crystal, space group, functional, result
AlBaF6, Fm-3m, SevenNet-l3i5 (machine-learned potential), arithmetic mean of the Voigt and Reuss shear moduli 12.66 GPa; VRH-averaged elastic modulus E 35.14 GPa; elastic stiffness constant C11 104.0 GPa; elastic stiffness constant C12 26.31 GPa; elastic stiffness constant C44 4.56 GPa; VRH Poisson's ratio 0.388
ScIrRhGa, F-43m, MACE-MPA-0 (machine-learned potential), arithmetic mean of the Voigt and Reuss shear moduli 73.83 GPa; VRH-averaged elastic modulus E 196.0 GPa; elastic stiffness constant C11 252.3 GPa; elastic stiffness constant C12 157.7 GPa; elastic stiffness constant C44 99.51 GPa; VRH Poisson's ratio 0.327
PbAg2Se2, P-3m1, PET-OMAD-S (machine-learned potential), arithmetic mean of the Voigt and Reuss shear moduli 16.85 GPa; VRH-averaged elastic modulus E 46.12 GPa; elastic stiffness constant C11 80.02 GPa; elastic stiffness constant C12 47.68 GPa; elastic stiffness constant C13 47.02 GPa; elastic stiffness constant C33 82.05 GPa
IrRhIn2, P4/mmm, SevenNet-0 (machine-learned potential), arithmetic mean of the Voigt and Reuss shear moduli 34.06 GPa; VRH-averaged elastic modulus E 95.72 GPa; elastic stiffness constant C11 226.8 GPa; elastic stiffness constant C12 120.1 GPa; elastic stiffness constant C13 157.3 GPa; elastic stiffness constant C33 190.2 GPa
ordered Cd0.2Zn0.8Se0.8Te0.2, Imm2, MACE-MPA-0+D3(BJ) (machine-learned potential), arithmetic mean of the Voigt and Reuss shear moduli 18.98 GPa; VRH-averaged elastic modulus E 51.21 GPa; VRH Poisson's ratio 0.349; isotropic aggregate VP 3.882 km s⁻¹; transverse acoustic velocity vT in polycrystalline form 1.869 km s⁻¹; Debye temperature ΘD from the average sound velocity 214.0 K
TiW2C2, Immm, PET-OMAD-S (machine-learned potential), arithmetic mean of the Voigt and Reuss shear moduli 121.3 GPa; VRH-averaged elastic modulus E 308.1 GPa; VRH Poisson's ratio 0.270; isotropic aggregate VP 5.553 km s⁻¹; transverse acoustic velocity vT in polycrystalline form 3.115 km s⁻¹; Debye temperature ΘD from the average sound velocity 454.9 K
AlZn2Ti, P4/mmm, PET-OMAD-S (machine-learned potential), arithmetic mean of the Voigt and Reuss shear moduli 64.28 GPa; VRH-averaged elastic modulus E 158.0 GPa; elastic stiffness constant C11 167.1 GPa; elastic stiffness constant C12 62.94 GPa; elastic stiffness constant C13 64.18 GPa; elastic stiffness constant C33 158.2 GPa
NaCsS, R-3m, PBEsol, arithmetic mean of the Voigt and Reuss shear moduli 6.71 GPa; VRH-averaged elastic modulus E 17.33 GPa; elastic stiffness constant C11 25.61 GPa; elastic stiffness constant C12 9.68 GPa; elastic stiffness constant C13 12.21 GPa
LiAgBiAsO6, R3, SevenNet-0 (machine-learned potential), arithmetic mean of the Voigt and Reuss shear moduli 12.63 GPa; VRH-averaged elastic modulus E 34.34 GPa; highest Gamma-point phonon wavenumber of the calculated cell 589.2 cm-1; VRH Poisson's ratio 0.359
PtCo4Sc5, P4/mmm, PET-OMat-S (machine-learned potential), arithmetic mean of the Voigt and Reuss shear moduli 46.15 GPa; VRH-averaged elastic modulus E 122.3 GPa; elastic stiffness constant C11 163.9 GPa; elastic stiffness constant C12 82.40 GPa; elastic stiffness constant C13 96.49 GPa; elastic stiffness constant C33 169.0 GPa
WTiSn2S8, C2/m, PET-MAD-S 1.6 (machine-learned potential), arithmetic mean of the Voigt and Reuss shear moduli 26.84 GPa; VRH-averaged elastic modulus E 65.72 GPa; VRH Poisson's ratio 0.225; isotropic aggregate VP 4.102 km s⁻¹; transverse acoustic velocity vT in polycrystalline form 2.445 km s⁻¹; Debye temperature ΘD from the average sound velocity 286.0 K
Al3Cr8B, P422, MACE-MPA-0 (machine-learned potential), arithmetic mean of the Voigt and Reuss shear moduli 58.64 GPa; VRH-averaged elastic modulus E 155.9 GPa; elastic stiffness constant C11 226.8 GPa; elastic stiffness constant C12 179.5 GPa; elastic stiffness constant C13 94.02 GPa; elastic stiffness constant C33 207.8 GPa
LiSrRhF6, P312, PBEsol, arithmetic mean of the Voigt and Reuss shear moduli 23.08 GPa; VRH-averaged elastic modulus E 61.38 GPa; elastic stiffness constant C11 84.09 GPa; elastic stiffness constant C12 43.62 GPa; elastic stiffness constant C13 50.26 GPa
ZnCaGeS4, I-4, PET-OMat-S+D3(BJ) (machine-learned potential), arithmetic mean of the Voigt and Reuss shear moduli 20.36 GPa; VRH-averaged elastic modulus E 52.28 GPa; elastic stiffness constant C11 76.50 GPa; elastic stiffness constant C12 25.64 GPa; elastic stiffness constant C13 31.54 GPa; elastic stiffness constant C33 43.85 GPa
IrLaCa2Ba, P4/mmm, MACE-MPA-0 (machine-learned potential), arithmetic mean of the Voigt and Reuss shear moduli 15.10 GPa; VRH-averaged elastic modulus E 38.87 GPa; elastic stiffness constant C11 48.11 GPa; elastic stiffness constant C12 13.90 GPa; elastic stiffness constant C13 19.46 GPa; elastic stiffness constant C33 83.08 GPa
HfSeH2, I4mm, PBEsol, arithmetic mean of the Voigt and Reuss shear moduli 67.47 GPa; VRH-averaged elastic modulus E 164.3 GPa; elastic stiffness constant C11 255.9 GPa; elastic stiffness constant C12 20.76 GPa; elastic stiffness constant C13 45.50 GPa